{"compound": "MoMn6Co", "space_group": "P-6m2", "method": "PBE", "average DOS within approximately ±0.2 eV of the Fermi level [states/eV per atom]": 1.338}